DFT results

HSE06 predicts that the B_Ga–Li_Ga pair in wurtzite gallium nitride (charge -1, spin 1/2, about C1 symmetry, nucleus: Ga with 4 N at 1.93 to 2.01 Å, 2.01 Å from the atom with the most spin) (remark: the isotropic part lacks core polarization) has an isotropic hf interaction constant a of ⁶⁹Ga of -94.6 MHz and a ⁶⁹Ga anisotropic hyperfine parameter b (A∥ = a + 2b) of -1.17 MHz.
HSE06 predicts that Au on Ga's site in zinc-blende GaP in F-43m (charge -1, spin 1/2, about Cs symmetry, nucleus: Ga with 4 P at 2.35 to 2.38 Å, 5.87 Å from the atom with the most spin, mean of 2 alike) (remark: the isotropic part lacks core polarization) has an isotropic hf interaction constant a of ⁶⁹Ga of 35.1 MHz and a ⁶⁹Ga anisotropic hyperfine parameter b (A∥ = a + 2b) of 5.64 MHz.
DD-PBE0 on HSE06 geometries predicts that Ca on Ga's site next to a vacancy of O in beta-Ga2O3 in C2/m (charge 0, spin 1/2, on the O site with 3 Ga at a mean 1.91 Å and the Ga site with 6 O at a mean 2.00 Å, about C1 symmetry, nucleus: Ga with 3 O at 1.83 to 1.86 Å, with the most spin) (remark: this charge is never the stable one; the isotropic part lacks core polarization) has an isotropic hf interaction constant a of ⁶⁹Ga of 2265 MHz and a ⁶⁹Ga anisotropic hyperfine parameter b (A∥ = a + 2b) of 83.0 MHz.
r2SCAN on HSE06 geometries predicts that the C_As–Ga_As pair in cubic gallium arsenide (charge 0, spin 1/2, about Cs symmetry, nucleus: Ga with 3 Ga at 2.38 to 2.52 Å, part of the defect and with the most spin) (remark: probably depends on the cell's size; the isotropic part lacks core polarization; in a test radical the isotropic part was over 25% off the all-electron value) has an isotropic hf interaction constant a of ⁶⁹Ga of -151 MHz and a ⁶⁹Ga anisotropic hyperfine parameter b (A∥ = a + 2b) of 80.1 MHz.